Calculated properties

Crystal  Space group  Method  Remark  ΔEf [eV atom⁻¹]
monoclinic Ge2BiSbSe5  Cm  PBE+rVV10L  doubtful: it includes the strain energy of another functional's geometry  -0.25